Computed values

## AlB₃N₃As [#44], fixed AlB₃N₃P cell
LDA results
effective mass of electrons: 0.54 m_0